Within PBE+D3(BJ), a neutral V(Cu) center (next to 4 As and 6 Cu) in SrCu4As2 [R-3m] (28-atom cell) is found to have a density of states within about 0.4 eV of the Fermi energy of 0.246 states/eV per atom. Within DFT-PBEsol, RuCuAl4 [R-3m] (remark: doubtful: the average over energy may be far from the value at the Fermi level itself, and can even change the other way) is found to have a density of states within about 0.4 eV of the Fermi energy of 0.380 states/eV per atom. A neutral V(Nb) center in Nb2CN [P-3m1] (36-atom cell) was studied in revPBE, where its density of states within about 0.4 eV of the Fermi energy equals 0.368 states/eV per atom. ordered W0.5Mo0.5Si2 [C2/m] was studied in WC, where its density of states within about 0.4 eV of the Fermi energy equals 0.119 states/eV per atom.